DFT results

| Formula | Space group | Case | Functional | Remark | Ionization potential (IP) [eV] |
|---|---|---|---|---|---|
| ordered Rb0.2K0.8F | - | slab model of the (110) surface, approx. thickness: 11 Å, orientation: {321} (parent cubic basis), substitution: Cs for outermost K | r2SCAN meta-GGA | - | 5.39 |
| SbAlTe3(010) surface | P2_1/m | slab thickness = 6.1 Å | DFT (PBEsol) | - | 5.31 |
| In2PbF4 | I4/mmm | 2D form, 4-layer slab | r2SCAN meta-GGA | - | 4.72 |
| Sn2GeSi | I-42d | (110) surface, 8.6 Å film, hydrogen-capped | HSE06 hybrid DFT | - | 4.83 |
| ordered InSe0.75S0.25 | Pm | 2D form, 2-layer slab | r2SCAN+D3(BJ) | doubtful | 5.91 |
| SnI2O6F2 | - | sheet | HSE06 hybrid DFT | - | 8.30 |
| Ta2W2MoS10 | Cm | 2D form, 1-layer-thick film | r2SCAN+SOC | - | 5.93 |
| ordered In0.6Ga0.4As(100) surface | C2 | slab thickness = 9.4 Å | HSE06 hybrid DFT | doubtful: the cells may differ in a second way, such as a distortion that only some of them made, so their differences needn't come from the stated change | 5.22 |
| KSnF3 | R-3 | (10-11) surface, 10.7 Å film | DFT (PBEsol) | - | 5.12 |
| ordered Si0.5Sn0.5(100) surface | C2 | H-passivated thin film, t = 13.2 Å | r2SCAN+rVV10 | - | 4.80 |
| SnZnGe2O6(010) surface | C2/c | slab thickness = 10.2 Å | r2SCAN meta-GGA | - | 6.10 |
| Sn2Zr3Se8(110) surface | C2/m | slab thickness = 20.0 Å | DFT (PBEsol) | - | 5.21 |
| In2MnZr2S6(010) surface | C2/m | slab thickness = 5.4 Å | r2SCAN meta-GGA | not the ground state | 4.77 |
| Pb4GeTe5 | I4 | (110) surface, 14.2 Å film | AM05 | - | 4.38 |
| La2OSe2(100) surface | Cmc2_1 | slab thickness = 8.3 Å | r2SCAN+rVV10 | - | 4.75 |
| bismuth orthoniobate (BiNbO4) | C2/c | (010) slab, slab thickness = 11.2 Å | DFT (PBEsol) | - | 7.34 |
| Mg2SSe | Pmmn | (010) surface, 16.0 Å film | DFT (PBEsol) | - | 5.02 |
| V2MnBr6 | C2/m | 2D form, 1-layer-thick film | optB86b-vdW | not the ground state | 4.74 |
| LaYBC2(100) surface | I4mm | slab thickness = 7.5 Å | r2SCAN meta-GGA | - | 3.67 |
| CaZnSn(001) surface | Pnma | slab thickness = 4.0 Å | HSEsol | - | 3.07 |
| Cd2SnGeAs4 | I-42m | (100) surface, 11.8 Å film | DFT-LDA | - | 5.03 |
| Mn2ZnO6(11-20) surface | P-31m | slab thickness = 9.6 Å | HSE06 hybrid DFT | - | 7.11 |
| ordered Ga0.5Al0.5Sb(110) surface | I-42d | slab thickness = 4.3 Å | DFT-LDA | - | 5.16 |
| ordered In0.5Ga0.5S(010) surface | P2_1/m | slab thickness = 11.0 Å | HSE06 hybrid DFT | - | 5.16 |
| Cs2Hg3Ge2S8(110) surface | P-1 | slab thickness = 8.0 Å | DFT-LDA | - | 5.56 |
| InGa2As3(100) surface | C2 | slab thickness = 12.3 Å | r2SCAN meta-GGA | - | 5.07 |
| ordered Hg0.4Zn0.6Te(010) surface | Cm | slab thickness = 8.8 Å | r2SCAN meta-GGA | - | 5.33 |
| Mg3Sn5O8 | Cmm2 | 2D form, 2-layer slab | HSE06+D3 | doubtful | 5.17 |
| FeBi2SnO6(010) surface | P2_1/c | slab thickness = 6.0 Å | DFT (PBEsol) | - | 3.99 |
| CuNbO3(010) surface | P-1 | slab thickness = 9.0 Å | HISS | - | 6.65 |
| ordered Cd0.5Zn0.5Se(100) surface | Pmn2_1 | slab thickness = 6.2 Å | rev-vdW-DF2 | - | 6.00 |
| RbEuS2(11-20) surface | R-3m | slab thickness = 8.3 Å | HSE06 hybrid DFT | - | 4.93 |